{"compound": "LaAlTa2Se8", "space_group": "C2", "method": "DFT-PBE", "computed minimum direct band gap [eV]": 0.508}